According to PBE0-D3(BJ), the gas-phase reaction BMe2(SMe) → BMe2 + SMe has a B-L bond length in the reactant (L = leaving ligand, bound through S) of 1.787 Å, a Wiberg-Mayer bond order to the leaving group (total) of 1.37, a relaxed force constant of the bond that breaks of 324 N/m, a QTAIM charge of the leaving ligand in the reactant of -0.62 e and an electronic dissociation energy to frozen fragments of 458 kJ mol⁻¹. At the PBE0-D3(BJ) level, the gas-phase reaction BMe3(SMe2) → BMe3 + Me2S shows a B-L bond length in the reactant (L = leaving ligand, bound through S) of 2.051 Å, a Wiberg-Mayer bond order to the leaving group (total) of 0.68, a relaxed force constant of the bond that breaks of 61 N/m, a QTAIM charge of the leaving ligand in the reactant of 0.12 e and an electronic dissociation energy to frozen fragments of 106 kJ mol⁻¹. According to PBE0-D3(BJ), the gas-phase reaction BCl2(StBu) → BCl2 + StBu has a B-L bond length in the reactant (L = leaving ligand, bound through S) of 1.774 Å, a Wiberg-Mayer bond order to the leaving group (total) of 1.37, a relaxed force constant of the bond that breaks of 352 N/m, a QTAIM charge of the leaving ligand in the reactant of -0.52 e and an electronic dissociation energy to frozen fragments of 440 kJ mol⁻¹.